1. AlN, substitutional W on the Al site (W_Al), charge 0, spin 3/2, about Cs symmetry, nucleus: Al with 4 N at 1.88 to 1.90 Å, 3.2 Å from the atom with the most spin: r2SCAN on HSE06 geometries (remark: the ground state is unsure) ²⁷Al quadrupolar coupling constant -0.90 MHz, spin density integrated over the atom's Voronoi cell 0.010 electrons
2. α-Al2O3 [R-3c], interstitial Ir, charge -2, spin 1/2, about C1 symmetry, nucleus: Al with 4 O at 1.76 to 1.90 Å and 1 Ir at 2.25 Å, 2.25 Å from the atom with the most spin: HSE06 (remark: a lower, rearranged state exists) ²⁷Al quadrupolar coupling constant 8.26 MHz, quadrupolar asymmetry parameter η_Q 0.25, spin density integrated over the atom's Voronoi cell 0.000 electrons, spin-up minus spin-down s occupation in the atom's PAW sphere -0.001 electrons, N_p↑ − N_p↓ in the atom's PAW sphere -0.002 electrons